1. Ba3MnO5 [I4/mcm, No. 140]: r2SCAN+U computed E_g (direct) 1.42 eV
2. Ba2SeCl3 [I4/mmm, No. 139]: HSE06 hybrid DFT computed E_g (direct) 2.80 eV